{"formula": "glassy InGaZnO4", "case": "O atom (neighbours Ga at 1.84 Å (which has 4 O), Ga at 1.84 Å (4 O), Zn at 2.03 Å (4 O); 3.77 Å from the defect) at an O vacancy (charge 0; the missing O was bonded to 1 In and 2 Ga; nearest metals Ga at 1.9 Å, In at 2.2 Å, Ga at 3.0 Å, In at 3.0 Å and Zn at 3.5 Å)", "xc": "LAK ΔSCF on r2SCAN geometries", "remark": "not checked against measurements; a learned potential made the glass; includes a lasting rearrangement of the glass", "XPS chemical shift ΔEb of the O 1s level relative to its mean in the defect-free film [eV]": 0.26}